Simulation summary

r2SCAN run on α-V2O5, applied [001]–[010] shear of +3% finished: mean distance to the nearest neighbour = 1.697 Å, shortest distance from V to its first shell of neighbours = 1.590 Å, longest distance from V to its first shell of neighbours = 2.038 Å
PBEsol run on LiTiRhGe (F-43m, No. 216), fixed LiHfRhGe cell finished: mean distance to the nearest neighbour = 2.670 Å, mean distance from the Ti site to its 8 nearest neighbours = 2.670 Å
r2SCAN run on TiPdGeSi (Pmn21, No. 31), fixed TiNiGeSi cell finished: mean distance to the nearest neighbour = 2.470 Å, mean distance from the Pd site to its 11 nearest neighbours = 2.693 Å
HSE06 run on Rb2CdGeSe4 (I-4, No. 82), applied [100]–[001] shear of +1.5% finished: mean distance to the nearest neighbour = 2.685 Å, shortest distance from Cd to its first shell of neighbours = 2.661 Å, longest distance from Cd to its first shell of neighbours = 2.667 Å
r2SCAN run on RhAu (I41/amd, No. 141), fixed RhNi cell finished: mean distance to the nearest neighbour = 2.557 Å, mean distance from the Au site to its 12 nearest neighbours = 2.584 Å
r2SCAN run on Mg3CdPbO6 (R3m, No. 160), fixed Mg3CdSnO6 cell finished: mean distance to the nearest neighbour = 2.005 Å, mean distance from the Pb site to its 5 nearest neighbours = 2.158 Å
r2SCAN run on ordered Mg0.5Hg0.5O (Pmmn, No. 59), fixed MgCdO2 cell finished: mean distance to the nearest neighbour = 2.106 Å, mean distance from the Hg site to its 6 nearest neighbours = 2.378 Å
r2SCAN run on tetragonal perovskite BaTiO3, applied [100]–[001] shear of +1.8% finished: mean distance to the nearest neighbour = 2.078 Å, shortest distance from O to its first shell of neighbours = 1.848 Å, longest distance from O to its first shell of neighbours = 2.090 Å
PBEsol run on TaCo2 (Fd-3m), +1.5% biaxial strain in the (001) plane, other dimensions held finished: mean distance to the nearest neighbour = 2.498 Å, shortest distance from Co to its first shell of neighbours = 2.366 Å, longest distance from Co to its first shell of neighbours = 2.384 Å
r2SCAN run on Ba2CoAuN2 (Pmmm, No. 47), fixed Ba2CoCuN2 cell finished: mean distance to the nearest neighbour = 2.164 Å, mean distance from the Au site to its 2 nearest neighbours = 1.899 Å
PBEsol run on NbWFe2Co8 (P-4m2, No. 115), (100)-plane biaxial strain: +2.25%, cell clamped out of plane finished: mean distance to the nearest neighbour = 2.428 Å, shortest distance from Co to its first shell of neighbours = 2.258 Å, longest distance from Co to its first shell of neighbours = 2.392 Å
r2SCAN run on Y5Lu3Sb8 (R-3m, No. 166), fixed Y5Sc3Sb8 cell finished: mean distance to the nearest neighbour = 3.035 Å, mean distance from the Lu site to its 6 nearest neighbours = 3.024 Å
PBEsol run on CsNiRhCl6 (P-31m), +4.5% shear strain between [11-20] and [1-100] finished: mean distance to the nearest neighbour = 2.422 Å, shortest distance from Ni to its first shell of neighbours = 2.302 Å, longest distance from Ni to its first shell of neighbours = 2.364 Å
HSE06 run on Pb4Zr3O10 (I4/mmm, No. 139), fixed Ba4Zr3O10 cell finished: mean distance to the nearest neighbour = 2.247 Å, mean distance from the Pb site to its first shell of neighbours = 2.935 Å
r2SCAN run on ordered Ti0.5Zr0.5N (C2/m, No. 12), uniaxially strained by +1.6% along [010], zero transverse strain finished: mean distance to the nearest neighbour = 2.182 Å, shortest distance from Zr to its first shell of neighbours = 2.220 Å, longest distance from Zr to its first shell of neighbours = 2.306 Å
r2SCAN run on 2H-Ge, applied [0001]–[1-100] shear of +1.5% finished: mean distance to the nearest neighbour = 2.448 Å, shortest distance from Ge to its first shell of neighbours = 2.447 Å, longest distance from Ge to its first shell of neighbours = 2.468 Å
r2SCAN run on TiWMn (I4mm, No. 107), (110)-plane biaxial strain: +2%, cell clamped out of plane finished: mean distance to the nearest neighbour = 2.585 Å, shortest distance from Ti to its first shell of neighbours = 2.632 Å, longest distance from Ti to its first shell of neighbours = 3.239 Å
r2SCAN+D3(BJ) run on ordered In0.625Ga0.375Te (P3m1, No. 156), fixed In5Ga3Se8 cell finished: mean distance to the nearest neighbour = 2.620 Å, mean distance from the Te site to its 3 nearest neighbours = 2.686 Å
r2SCAN run on Sr2ZrTiO6 (P21/c, No. 14), fixed Sr2ZrSnO6 cell finished: mean distance to the nearest neighbour = 2.138 Å, mean distance from the Ti site to its 6 nearest neighbours = 2.001 Å
r2SCAN run on AuGeSb (F-43m, No. 216), uniaxially strained by +3% along [110], zero transverse strain finished: mean distance to the nearest neighbour = 2.835 Å, shortest distance from Au to its first shell of neighbours = 2.827 Å, longest distance from Au to its first shell of neighbours = 2.901 Å
PBEsol run on In2TeO6 (Cmce), on the lattice of Bi2TeO6 finished: mean distance to the nearest neighbour = 2.067 Å, mean distance from the In site to its 5 nearest neighbours = 2.204 Å
r2SCAN run on HfMnC (P-62m, No. 189), (0001)-plane biaxial strain: -2.4%, cell clamped out of plane finished: mean distance to the nearest neighbour = 2.242 Å, shortest distance from Mn to its first shell of neighbours = 2.106 Å, longest distance from Mn to its first shell of neighbours = 2.610 Å
r2SCAN+D3(BJ) run on PS2 (P-3m1, No. 164), fixed AsS2 cell finished: mean distance to the nearest neighbour = 2.378 Å, mean distance from the P site to its 6 nearest neighbours = 2.378 Å
HSE06 run on α-TeO2 (P41212, No. 92) (remark: doubtful: two programs disagree under PBEsol) finished: mean distance to the nearest neighbour = 1.870 Å